Computed values

| compound | symmetry | method | remark | min. optical phonon freq. at Γ (imag. as negative) [cm⁻¹] |
|---|---|---|---|---|
| Ti₅Co₃Al₂ | P4/mmm, #123 | PBEsol | doubtful: it relaxed to a cell whose proportions differ from the given one's by over 8% | 61.32 |
| BeZnS₂ | Pmc2₁, #26 | PBEsol | - | 79.48 |
| Cd₅S₄Se | R3̄m, #166 | PBEsol | - | 34.19 |
| MgLaCu₂Al | I4̄m2, #119 | PBEsol | - | 104.7 |
| TaPtCuZn | F4̄3m, #216 | PET-MAD-S 1.6 (machine-learned potential) | - | 119.8 |
| Nb4VIr5 | P4/mmm | PET-MAD-S 1.6 (machine-learned potential) | - | 43.73 |
| CdBiSb | P3m1, #156 | PBEsol | - | 65.20 |
| Cs2GeCl4Br2 | I4/mmm | AM05 | - | 37.15 |